Calculated properties

According to HSE06 with spin-orbit coupling, Ta$_{2}$Pt$_{2}$GaAl intermetallic (space group P$\bar{4}$m2, #115) has a HSE06 VBM valley splitting of 394 meV and a HSE06 lowest direct band gap minus fundamental band gap, both including spin–orbit coupling of 0.03 eV.

At the HSE06 with spin-orbit coupling level, PbTeI$_{6}$ (space group R$\bar{3}$, #148) shows a HSE06 VBM valley splitting of 0.000 meV.

At the HSE06 with spin-orbit coupling level, Cs$_{4}$TeO$_{5}$ (space group I4, #79) shows a HSE06 VBM valley splitting of 0.000 meV.

According to HSE06 with spin-orbit coupling, barium silver tin sulfide (BaAg$_{2}$SnS$_{4}$) (space group I222, #23) has a HSE06 VBM valley splitting of 0.000 meV.

According to HSE06 with spin-orbit coupling, Li$_{7}$NTe$_{2}$ (space group Fd$\bar{3}$m, #227) has a HSE06 VBM valley splitting of 0.000 meV.

According to HSE06 with spin-orbit coupling, lead lanthanum bismuth oxide (PbLaBiO$_{4}$) (space group I4mm, #107) has a HSE06 VBM valley splitting of 49 meV.

At the HSE06 with spin-orbit coupling level, bismuth telluride (Bi$_{2}$Te$_{3}$) (space group R$\bar{3}$m, #166) shows a HSE06 VBM valley splitting of 0.000 meV.

At the HSE06 with spin-orbit coupling level, PaZnSbO$_{6}$ (space group P312, #149) shows a HSE06 VBM valley splitting of 72 meV and a HSE06 lowest direct band gap minus fundamental band gap, both including spin–orbit coupling of 0.01 eV.

According to HSE06 with spin-orbit coupling, ordered CdI$_{0.5}$Br$_{0.5}$ (space group P3m1, #156) has a HSE06 VBM valley splitting of 46 meV and a HSE06 lowest direct band gap minus fundamental band gap, both including spin–orbit coupling of 0.02 eV.

According to HSE06 with spin-orbit coupling, Li3N (space group P6/mmm) has a HSE06 VBM valley splitting of 0.000 meV.

According to HSE06 with spin-orbit coupling, Ba2InSbSe5 (space group Cmc21) has a HSE06 VBM valley splitting of 16 meV and a HSE06 lowest direct band gap minus fundamental band gap, both including spin–orbit coupling of 0.57 eV.

At the HSE06 with spin-orbit coupling level, AuSbTe (space group Pca2$_{1}$, #29) shows a HSE06 VBM valley splitting of 0.000 meV and a HSE06 lowest direct band gap minus fundamental band gap, both including spin–orbit coupling of 0.12 eV.